Computed values

Compound & Space group & Case & Method & Remark & Surface formation energy [J m-2] \\
\hline
rhombohedral Mg2Zn7 & R-3m, #166 & (11-23) facet & r2SCAN meta-GGA & perhaps lowered by a distortion & 0.93 \\
rhombohedral NiB4 & R-3m, #166 & (10-11) facet, no spin & r2SCAN+rVV10 & - & 2.46 \\
monoclinic Sr2LaBiO6 & P21/c, #14 & (001) facet & r2SCAN meta-GGA & - & 0.98 \\
Hf2NiAl3 & P63/mmc & (11-22) surface & r2SCAN meta-GGA & - & 2.02 \\
pseudobrookite-type Ti3O5 & - & (011) facet & r2SCAN meta-GGA & - & 1.03 \\
cubic ordered V3Ge0.5Si0.5 & Pm-3, #200 & (221) facet & DFT (PBEsol) & - & 2.72 \\
tetragonal Hf5N4 & I4/m, #87 & (130) facet & r2SCAN meta-GGA & - & 1.76 \\
tetragonal Y2BiO2 & I4/mmm, #139 & (001) facet & r2SCAN+rVV10 & - & 1.18 \\
monoclinic CuSi2Sb3 & Cc, #9 & (001) facet & r2SCAN meta-GGA & - & 0.62 \\
ThWSi2 & Pnma & (101) surface & DFT-LDA & - & 1.96 \\
tetragonal CaPt4Si2 & P42/mnm, #136 & (211) facet & r2SCAN meta-GGA & - & 1.30 \\
trigonal Hf3MnFe8 & P3m1, #156 & (01-11) facet & r2SCAN meta-GGA & - & 2.61 \\
hexagonal Ni2TiSi & P63/mmc, #194 & (11-20) facet, no spin & r2SCAN meta-GGA & - & 2.45 \\
BaGaF5 & P212121 & (111) surface & r2SCAN meta-GGA & - & 0.45 \\
monoclinic Y3GeN2 & C2/m, #12 & (11-1) facet & r2SCAN meta-GGA & - & 1.20 \\
orthorhombic Ru2Si & Pnma, #62 & (210) facet & r2SCAN meta-GGA & - & 2.26 \\